isolated slab of 6 cation layers cleaved from bulk α-Ga2O3 (corundum, R-3c) along the (11-20) plane, indexed with a = 5.0 Å, b = 5.0 Å, c = 13.4 Å, no adsorbates by r2SCAN+rVV10 (remark: not checked against measurements) -> mean bond length of O bound to 2 cations (at the surface) 1.81 Å, mean Bader charge of O bound to 2 cations (at the surface) -1.23 e, mean bond length of O bound to 3 cations (at the surface) 1.97 Å, mean Bader charge of O bound to 3 cations (at the surface) -1.26 e, mean bond length of O bound to 4 cations (at the surface) 2.05 Å, mean Bader charge of O bound to 4 cations (at the surface) -1.30 e
unsupported 3-cation-layer Hf0.5Zr0.5O2 (111) slab cleaved from the centrosymmetric orthorhombic Pbcn phase, hkl relative to a 4.9 Å × 5.7 Å × 5.2 Å cell, alternating Hf and Zr cation planes, unpassivated by r2SCAN+rVV10 (remark: not checked against measurements; it may have no barrier to the lower form; only metastable) -> mean bond length of O bound to 2 cations (at the face with the higher vacuum level) 1.98 Å, mean Bader charge of O bound to 2 cations (at the face with the higher vacuum level) -1.26 e, mean bond length of O bound to 3 cations (at the face with the higher vacuum level) 2.13 Å, mean Bader charge of O bound to 3 cations (at the face with the higher vacuum level) -1.36 e
free-standing (101) slab of polar orthorhombic (Pca21) HfO2 with 8 cation layers, polarized along c, with Cl⁻ and H⁺ adsorbed on the positive and negative surfaces respectively, each at a coverage of 1 per 36 Å² by r2SCAN+rVV10 (remark: not checked against measurements) -> mean bond length of O bound to 2 cations (at the polarization's negative face) 1.97 Å, mean Bader charge of O bound to 2 cations (at the polarization's negative face) -1.25 e, mean bond length of O bound to 3 cations (at the polarization's negative face) 2.13 Å, mean Bader charge of O bound to 3 cations (at the polarization's negative face) -1.32 e, mean bond length of OH bound to 2 cations (at the polarization's negative face) 2.22 Å, mean Bader charge of OH bound to 2 cations (at the polarization's negative face) -0.70 e
free-standing (011) slab of polar orthorhombic (Pca21) ZrO2 with 8 cation layers, polarization along c, 2 OH⁻ adsorbed on the positive surface and 2 H⁺ on the negative surface per 38 Å² cell by r2SCAN+rVV10 (remark: not checked against measurements) -> mean bond length of O bound to 2 cations (at the polarization's negative face) 2.04 Å, mean Bader charge of O bound to 2 cations (at the polarization's negative face) -1.30 e, mean bond length of O bound to 3 cations (at the polarization's negative face) 2.15 Å, mean Bader charge of O bound to 3 cations (at the polarization's negative face) -1.32 e, mean bond length of OH bound to 2 cations (at the polarization's negative face) 2.22 Å, mean Bader charge of OH bound to 2 cations (at the polarization's negative face) -0.73 e